the gas-phase dissociative ionization e⁻ + CFCl → CCl + F⁺ + 2 e⁻ was studied in B2GP-PLYP-D3(BJ)//ωB97X-D3(BJ) (remark: this method's mean absolute error is over its lab check's limit), where its thermodynamic threshold (T = 0 K) equals 22.21 eV.

the gas-phase dissociative ionization e⁻ + Pt(OAc)2 → Pt(OAc) + OAc⁺ (rearranged) + 2 e⁻ was studied in B2GP-PLYP-D3(BJ)//ωB97X-D3(BJ) (remark: not checked against measurements), where its thermodynamic threshold (T = 0 K) equals 12.42 eV.

Within B2GP-PLYP-D3(BJ)//ωB97X-D3(BJ), the gas-phase dissociative ionization e⁻ + OsOCl → OsCl⁺ + O + 2 e⁻ (remark: not checked against measurements) is found to have a thermodynamic threshold (T = 0 K) of 14.86 eV.

Within PBE0-D3(BJ)//ωB97X-D3(BJ), the gas-phase ion-pair formation e⁻ + Hf(NMe2)(OH) → Hf(OH)⁺ + NMe2⁻ + e⁻ (remark: not checked against measurements) is found to have a thermodynamic threshold (T = 0 K) of 9.83 eV.

the gas-phase dissociative ionization e⁻ + HfCl2(OEt) → HfCl2 + OEt⁺ (rearranged) + 2 e⁻ was studied in r²SCAN-D4//ωB97X-D3(BJ) (remark: not checked against measurements), where its thermodynamic threshold (T = 0 K) equals 11.74 eV.

Within PBE0-D3(BJ)//ωB97X-D3(BJ), the gas-phase dissociative electron attachment e⁻ + Mo(EtCp)2 → Mo(EtCp)⁻ + EtCp (remark: not checked against measurements) is found to have a thermodynamic threshold (T = 0 K) of 4.43 eV.

Within CCSD(T)//ωB97X-D3(BJ), the electron-induced dipolar dissociation of gaseous VOF into O⁻ and VF⁺ (remark: not checked against measurements; some of this molecule's thresholds have a large triples correction) is found to have a thermodynamic threshold (T = 0 K) of 12.65 eV.

Within PBE0-D3(BJ)//ωB97X-D3(BJ), the gas-phase dissociative electron attachment e⁻ + MoMeCl2 → MoCl2 + CH3⁻ (remark: not checked against measurements) is found to have a thermodynamic threshold (T = 0 K) of 2.53 eV.

the gas-phase dissociative electron attachment e⁻ + PH2(tBu) → PH2 + tBu⁻ was studied in B2GP-PLYP-D3(BJ)//ωB97X-D3(BJ) (remark: not checked against measurements), where its thermodynamic threshold (T = 0 K) equals 2.85 eV.

the gas-phase dissociative ionization e⁻ + CuH(hfac) → Cu(hfac) + H⁺ + 2 e⁻ (hfac: hexafluoroacetylacetonato) was studied in ωB97M-V//ωB97X-D3(BJ) (remark: not checked against measurements), where its thermodynamic threshold (T = 0 K) equals 15.18 eV.

Within r²SCAN-D4//ωB97X-D3(BJ), the gas-phase ion-pair formation e⁻ + Al(SiH3)Cl → AlCl⁺ + SiH3⁻ + e⁻ (remark: not checked against measurements) is found to have a thermodynamic threshold (T = 0 K) of 8.90 eV.

Within B2GP-PLYP-D3(BJ)//ωB97X-D3(BJ), the gas-phase dissociative electron attachment e⁻ + RhCp(C2H4)2 → Rh(C2H4)2⁻ + Cp (remark: not checked against measurements) is found to have a thermodynamic threshold (T = 0 K) of 2.52 eV.

Within ωB97M-V//ωB97X-D3(BJ), the gas-phase dissociative electron attachment e⁻ + SiCl2I → SiCl2⁻ + I (remark: not checked against measurements) is found to have a thermodynamic threshold (T = 0 K) of 0.10 eV.

the gas-phase dissociative ionization e⁻ + ZnMe(NC4H8) → ZnMe⁺ + NC4H8 + 2 e⁻ (ligand: pyrrolidino) was studied in r²SCAN-D4//ωB97X-D3(BJ) (remark: not checked against measurements), where its thermodynamic threshold (T = 0 K) equals 10.14 eV.

Within CCSD(T)//ωB97X-D3(BJ), AsOCl⁺ formation from gas-phase AsOCl2 (e⁻ + AsOCl2 → AsOCl⁺ + Cl + 2e⁻) (remark: not checked against measurements) is found to have a thermodynamic threshold (T = 0 K) of 12.00 eV.

the gas-phase dissociative electron attachment e⁻ + SiI(NMe2)3 → SiI(NMe2)2⁻ + NMe2 was studied in ωB97M-V//ωB97X-D3(BJ) (remark: not checked against measurements), where its thermodynamic threshold (T = 0 K) equals 2.05 eV.

Within r²SCAN-D4//ωB97X-D3(BJ), the gas-phase dissociative ionization e⁻ + CH2=C=O → CHCO⁺ + H + 2 e⁻ (parent molecule: ketene) is found to have a thermodynamic threshold (T = 0 K) of 14.14 eV.

the gas-phase dissociative ionization e⁻ + Mo(NtBu)2Br → Mo(NtBu)Br + NtBu⁺ (rearranged) + 2 e⁻ was studied in ωB97M-V//ωB97X-D3(BJ) (remark: not checked against measurements), where its thermodynamic threshold (T = 0 K) equals 10.31 eV.

the gas-phase dissociative electron attachment e⁻ + GeMeF2 → GeF2 + CH3⁻ was studied in B2GP-PLYP-D3(BJ)//ωB97X-D3(BJ) (remark: not checked against measurements), where its thermodynamic threshold (T = 0 K) equals 1.03 eV.

the gas-phase dissociative electron attachment e⁻ + Sn(OH)(dmap) → Sn(dmap)⁻ (rearranged) + OH (dmap: 1-dimethylamino-2-propoxo) was studied in r²SCAN-D4//ωB97X-D3(BJ) (remark: not checked against measurements), where its thermodynamic threshold (T = 0 K) equals 3.64 eV.

gas-phase negative ion formation via e⁻ + VO2Br → VO2⁻ + Br was studied in r²SCAN-D4//ωB97X-D3(BJ) (remark: not checked against measurements; the double hybrid and the other functionals disagree), where its thermodynamic threshold (T = 0 K) equals 1.88 eV.

S⁻ formation via the gas-phase ion-pair process CdS + e → S⁻ + Cd⁺ + e was studied in B2GP-PLYP-D3(BJ)//ωB97X-D3(BJ) (remark: not checked against measurements), where its thermodynamic threshold (T = 0 K) equals 7.83 eV.

the gas-phase dissociative electron attachment e⁻ + CF3CHFCF3 → i-C3F7⁻ + H (parent molecule: 1,1,1,2,3,3,3-heptafluoropropane) was studied in r²SCAN-D4//ωB97X-D3(BJ) (remark: not checked against measurements), where its thermodynamic threshold (T = 0 K) equals 1.73 eV.

Within ωB97M-V//ωB97X-D3(BJ), the gas-phase dissociative ionization e⁻ + MoMeF3 → MoMeF2 + F⁺ + 2 e⁻ (remark: not checked against measurements) is found to have a thermodynamic threshold (T = 0 K) of 22.49 eV.

Within CCSD(T)//ωB97X-D3(BJ), SiClBr2⁺ formation from gas-phase SiFClBr2 (e⁻ + SiFClBr2 → SiClBr2⁺ + F + 2e⁻) (remark: not checked against measurements) is found to have a thermodynamic threshold (T = 0 K) of 14.18 eV.

the gas-phase electron-impact dissociative ionization e + P(SH)2 → P(SH)⁺ + SH + 2e was studied in B2GP-PLYP-D3(BJ)//ωB97X-D3(BJ) (remark: not checked against measurements), where its thermodynamic threshold (T = 0 K) equals 10.95 eV.

Within r²SCAN-D4//ωB97X-D3(BJ), the gas-phase electron-impact dissociative ionization e + AgCl(N2) → AgCl⁺ + N2 + 2e (remark: not checked against measurements) is found to have a thermodynamic threshold (T = 0 K) of 10.65 eV.

gas-phase negative ion formation via e⁻ + AlBr3(C2H4) → AlBr2(C2H4)⁻ + Br was studied in r²SCAN-D4//ωB97X-D3(BJ) (remark: not checked against measurements), where its thermodynamic threshold (T = 0 K) equals 1.50 eV.

the gas-phase electron-impact dissociative ionization e + RuF(CO)3 → RuF(CO)2⁺ + CO + 2e was studied in r²SCAN-D4//ωB97X-D3(BJ) (remark: not checked against measurements; a ground state's spin is unsure), where its thermodynamic threshold (T = 0 K) equals 10.45 eV.

Within B2GP-PLYP-D3(BJ)//ωB97X-D3(BJ), the dissociation of gas-phase CH3CHFCH3 on electron capture into neutral H and a loose fragment complex of overall formula CH3CHFCH2⁻ (parent molecule: 2-fluoropropane) (remark: not checked against measurements) is found to have a thermodynamic threshold (T = 0 K) of 2.48 eV.

Within ωB97M-V//ωB97X-D3(BJ), RuI⁺ formation from gas-phase RuOI (e⁻ + RuOI → RuI⁺ + O + 2e⁻) (remark: not checked against measurements; a ground state's spin is unsure) is found to have a thermodynamic threshold (T = 0 K) of 12.39 eV.

gas-phase negative ion formation via e⁻ + BFI2 → BI2⁻ + F was studied in B2GP-PLYP-D3(BJ)//ωB97X-D3(BJ) (remark: not checked against measurements), where its thermodynamic threshold (T = 0 K) equals 5.09 eV.